According to DD-r2SCAN + one-dimensional multiphonon theory with HSE06 coupling, an iron-on-silicon substitution (FeSi) in β-silicon nitride (#176) (total spin moment of 4 μB in the 0 charge state and 5 μB in the -1 charge state) (remark: the spin is unsure; may be a broken-symmetry spin state; from an extrapolated curve; near or past the s-wave limit, so it only shows fast capture; such values missed their lab check badly, and real capture can be far faster) has a hole capture cross-section σ<sub>p</sub> at 300 K via direct multiphonon emission, defect charge q = -1 before capture of 2.6e-14 cm².
According to LAK on r2SCAN geometries, Zn-site-doped ZnO (P63mc, [Lu]/([Lu]+[Zn]) = 6.25%, N_Lu = 2.6×10²¹ cm⁻³) (neutral dopants on a regular lattice, r2SCAN cell of the dopant-free crystal, SOC off) (remark: not checked against measurements) has an electron Fermi energy (E<sub>F</sub> − E<sub>c</sub>) from the unperturbed host band structure at the same carrier concentration of 1.737 eV and a D(E<sub>F</sub>) for rigid bands of the pure host at matched electron density of 3.3e+21 per eV per cm³.
At the HSE06 on r2SCAN geometries level, an In atom (bonded to 7 O; to 6 O without the defect; 2.74 Å from the defect) at interstitial H (charge -1; as a hydroxyl; nearest metals In at 2.5 Å, Zn at 2.6 Å, In at 2.7 Å, In at 2.9 Å and In at 2.9 Å) in amorphous In-Zn-O with In:Zn = 2:1 (remark: such values missed their lab check, which had only other elements; a learned potential made the glass; it may ionize in a larger cell; metals trap two of the electrons, and in HSE06 such forms are almost never as stable as charge +1; includes a lasting rearrangement of the glass; the sign means little, as η is near 1) shows a nuclear quadrupole interaction constant C_Q(¹¹⁵In) of -123 MHz.
At the ωB97M-V//r2SCAN+rVV10 level, the reaction PH2* → PH* + H* (decomposition of an adsorbed fragment; the group's H moves to a surface Si atom that is two bonds from its site) at two neighbouring top atoms (Si-PH2 and bare Si) on 4H-SiC(0001) with H on all other sites (cell cross-section 0.98 nm² parallel to the surface) (remark: r2SCAN+rVV10 missed its lab check on barriers) shows an activation barrier of 0.52 eV and a reverse activation barrier E<sub>a</sub>(rev) of 0.95 eV.
According to r2SCAN ΔSCF on r2SCAN+rVV10 geometries, a C atom (in C13H17Hf; bonded to 3 H and C; one of 2 alike) of the adsorbed product of the step O-H* + Hf(MeCp)2Me(OMe) → O-Hf(MeCp)2Me* + MeOH on α-cristobalite SiO<sub>2</sub>(101) surface with 4.9 single silanol groups per nm² (adsorbate coverage of 0.61 per nm²) (remark: its lab check passed, but had no case like this; the product may have lower forms) has a C 1s core ionization energy (relative to the vacuum level of the surface with no adsorbate, calibrated using one experimental peak) of 290.18 eV.
At the ωB97M-V/C-PCM//B3LYP-D4 level, the aqueous oxidation of the Si-Si bond of Si(SiH3)F2-SiH3 (a cluster model of silicon) by peracetic acid with HF (3 extra waters included explicitly, relative to the preassociated etchant at 1 M, multistep oxidation path) (remark: this method missed its lab check) shows a relative Gibbs energy of the pre-reactive complex (25 °C, separated reactants as zero) of 21.0 kJ mol⁻¹, a Gibbs free energy of the first transition state (Si-O bond formation and H transfer) relative to the separated reactants at 25 °C of 42.3 kJ mol⁻¹, a G(adduct intermediate) − G(separated reactants) at 25 °C of 46.4 kJ mol⁻¹, a ΔG(TS2) vs. separated reactants (Si–O formation, Si–Si and O–O scission, H transfer, 25 °C) of 68.4 kJ mol⁻¹ and a relative free energy of the product complex (PC) at 25 °C, with the sum of the isolated reactants set to zero of -535.3 kJ mol⁻¹.
According to DFT-r2SCAN, the Σ3 [1-10](111) symmetric tilt grain boundary in RhAl of CsCl type, doped with H on an interstitial site (most favorable segregation site, 1 solute per 0.61 nm²) has a smallest H-Rh spacing around the H solute of 1.73 Å, a smallest H-Al spacing around the H solute of 2.19 Å and a hydrogen solute atomic volume from Voronoi analysis of 9.9 Å^3.
At the r2SCAN+rVV10 on rev-vdW-DF2 geometries level, an ordered monolayer of the thiol C12H26S (R-SH → RS* + H*, R = dodecyl, H* on a surface anion) on uncoated GaN(10-10) substrate (remark: this kind of calculation missed its lab check) shows a surface density that minimises the energy per adsorbed molecule (2.43, 3.04 and 4.06 compared) of 4.06 molecules/nm².
At the RPBE level, Sb_4 on clean Ti-terminated TiN(111) (best structure from the search, no reaction with the substrate) (remark: the same calculation in r2SCAN+rVV10 missed its lab check; the slab's magnetism may be an artefact) shows an average binding energy per atom of the supported cluster, free-atom reference (positive = bound) of 4.19 eV and a splitting energy into 2-atom + 2-atom adsorbed clusters of 0.13 eV.
According to DFT-r2SCAN, Ru on Al's site at the top of the slip by [001] on (110) in RuAl (Pm-3m) (remark: not checked against measurements; the reference site may not be converged; this method probably overstates the magnetism; the straight path's top, though a path that relaxes sideways is lower) has an E<sub>seg</sub> at the site nearest the fault plane, negative for binding of 0.943 eV and a ΔE<sub>seg</sub> (most favorable site near the fault, negative = segregation favored) of 0.015 eV.
According to DD-PBE0 on HSE06 geometries, In on Si's site next to a vacancy of Si in diamond cubic Si (Fd-3m) (charge -1, spin 1, about D3d symmetry) (remark: such values missed their lab check; not corrected for spin contamination) has a spin-spin dipolar zero-field splitting parameter D of 194 MHz and a magnitude of the zero-field splitting parameter E (spin-spin contribution only) of 0.00 MHz.
According to DD-r2SCAN, an aluminum-on-hafnium substitution (AlHf) in monoclinic hafnia (#14) (total spin moment of 1 μB in the 0 charge state and 0 μB in the -1 charge state) (remark: the same atoms are lower as another defect; such values missed their lab check) has an effective phonon energy ħΩ in charge state 0, along the 0/-1 configuration coordinate of 29 meV, a structural relaxation energy of the q = -1 state from the atomic positions of the q = 0 state of 1.50 eV, a Huang-Rhys parameter for charge state -1, from the relaxed geometry of charge state 0 of 44, an effective phonon energy ħΩ in charge state -1, along the 0/-1 configuration coordinate of 30 meV and an emission linewidth at 0 K for electron capture by the 0 charge state of 0.56 eV.
According to r2SCAN+rVV10//rev-vdW-DF2, the reaction step Ta(NH<sub>2</sub>)Cl<sub>5</sub>(ad) → Ta(HCl)(NH)Cl<sub>4</sub>(ad) over ε-TaN(10-11) with nitrogen termination (remark: this method puts whole depositions too far uphill) has a Δ<sub>r</sub>E for separately adsorbed species of 0.53 eV.
According to DFT-r2SCAN, an extra Al atom in amorphous La2O3 (charge +3, Fermi level at mid-gap, mean over cells' lowest sites) (remark: not checked against measurements; a learned potential made the glass; the glass settled further in some cells) has a solution energy referenced to bulk Al of -5.31 eV and a solution energy referenced to the isolated Al atom of -8.89 eV.
According to DFT-r2SCAN, an O atom (bonded to 2 Ga and 1 Zn; 3.81 Å from the defect) at interstitial H (charge +1; as a hydroxyl; nearest metals Zn at 2.4 Å, In at 2.5 Å, In at 2.8 Å, Ga at 2.9 Å and Zn at 2.9 Å) in In-Ga-Zn oxide (amorphous, 1:3:2 metal atomic ratio) (remark: such values missed their lab check; a learned potential made the glass) has a ¹⁷O quadrupole coupling constant (C_Q) of 4.77 MHz and an EFG asymmetry parameter η of 0.76.
At the RPBE//r2SCAN+rVV10 level, tetrakis(dimethylamido)zirconium adsorbed on W (110), bare (cell footprint 1.13 nm²) (remark: not checked against measurements) shows an adsorption energy for molecular (undissociated) adsorption, negative if favourable of -0.32 eV.
According to PW6B95-D3(BJ)//ωB97X-D3(BJ), the gas-phase oxidative addition CuCl + NH3 → CuH(NH2)Cl (remark: the same calculation in ωB97M-V missed its lab check on activation energies) has a Δ‡H at 298 K (triplet PES, referenced to separated reactants) of 259.9 kJ mol⁻¹.
At the DFT-PBEsol level, a single Ru adatom on a 1-ML pseudomorphic Mo overlayer on Ta(110) (remark: the same calculation in r2SCAN+rVV10 missed its lab check on metal adatoms; the added element's arrangement is assumed) shows an adsorption energy referenced to the isolated gas-phase atom (negative if bound) of -7.061 eV.
According to CCSD(T)//ωB97X-D3(BJ), the formation of the HfH<sub>3</sub>⁺/Cl⁻ ion pair in electron collisions with free HfH<sub>3</sub>Cl molecules (remark: not checked against measurements) has a minimum energy thermochemically required for the reaction at 0 K of 9.39 eV.
At the PBE0-D3(BJ)/SMD//B3LYP-D4 level, the solution-phase reaction H<sub>3</sub>PO<sub>4</sub> + GeH<sub>3</sub>(OH) → H<sub>2</sub>O + P(O)(OH)<sub>2</sub>(OGeH<sub>3</sub>) (solvent: water) (pure water as a continuum only, non-dissociated solutes at 1 mol/L) (remark: checked against only a few measurements) shows a Gibbs free energy of reaction at 25 °C of -11.2 kJ mol⁻¹.
According to harmonic transition-state theory on rev-vdW-DF2, the reaction Ir(acac)3* + O* → Ir(CH3C(O)CC(CH3)O)(acac)2* + OH* on Ir(111) (acac: acetylacetonate) (remark: this method missed its lab check on barriers; the barrier may be far too high, as the path may not begin at the reactant's lowest pose) has a log10 of the site-normalized forward rate constant in s⁻¹ at unit coverages, 200 °C of -0.5, a log10 of the site-normalized forward rate constant in s⁻¹ at unit coverages, 300 °C of 2.1, a log10 of the site-normalized forward rate constant in s⁻¹ at unit coverages, 400 °C of 3.8 and a log10 of the reverse rate constant in s⁻¹ at 300 °C, per site at unit coverages of -3.9.
According to ωB97X-D3(BJ), gaseous TaCl2I⁺ (doublet, cation of: dichloroiodotantalum) has a harmonic frequency ω_1 (of 6 modes, lowest first) of 29 cm^-1, a harmonic frequency ω_2 (of 6 modes, lowest first) of 77 cm^-1, a harmonic frequency ω_3 (of 6 modes, lowest first) of 99 cm^-1, a harmonic frequency ω_4 (of 6 modes, lowest first) of 267 cm^-1, a harmonic frequency ω_5 (of 6 modes, lowest first) of 463 cm^-1 and a harmonic frequency ω_6 (of 6 modes, lowest first) of 480 cm^-1.
According to rev-vdW-DF2, Si substituting for Ni at the coincidence interface of Pnma NiSi(010) with two sheets of graphene (1.13 nm² per antisite atom, surface-cell ratio 4:21, rotation angle 12.6°, 2.4% and 1% strain applied to graphene) (remark: not checked against measurements; an idealized interface, with no sites tried inside the graphene) has an E<sub>seg</sub> at the most stable segregation site, relative to a substitutional site in bulk NiSi (negative if bound) of -2.27 eV.
At the scalar-relativistic PBE0 level, an isolated pair of neutral Br and Zr atoms (lowest electronic state found, relative to the separate atoms) (remark: not checked against measurements) shows a pair potential V(r) at r = 2.2 Å of -3.669 eV.